Calculated properties

crystal, system, method, remark, quadrupole coupling C_Q of ¹⁷O [MHz]
amorphous InGaZnO4, "O atom (bonded to 2 In and 1 Ga; 3.76 Å from the defect) at an O vacancy (charge +2; the missing O was bonded to 2 In and 2 Zn; nearest metals Zn at 2.2 Å, In at 2.4 Å, In at 2.4 Å, Ga at 3.0 Å and Zn at 3.5 Å)", LAK on r2SCAN geometries, such values missed their lab check; a learned potential made the glass; includes a lasting rearrangement of the glass, 4.37